First-principles data

Formula  Symmetry  Case  Method  r2SCAN phonon-limited temperature coefficient of resistivity α at 300 K with any correction for spin-orbit coupling [% per K]
Hf2ScB2N2  P6_3/mmc, hexagonal  spin-orbit: if heavy  Ziman's formula (on r2SCAN's electron-phonon coupling, with PBEsol's spin-orbit correction)  0.457
PtIrSc2  P4/mmm, tetragonal  spin-orbit: if heavy  Ziman's formula (on r2SCAN's electron-phonon coupling, with PBEsol's spin-orbit correction)  0.345
Zn4PtPd3  I4/mmm, tetragonal  spin-orbit: if heavy  Ziman's formula (on r2SCAN's electron-phonon coupling, with PBEsol's spin-orbit correction)  0.351
Pt2Te3  R-3m, rhombohedral  -  Ziman's formula (on r2SCAN's electron-phonon coupling, with PBEsol's spin-orbit correction)  0.348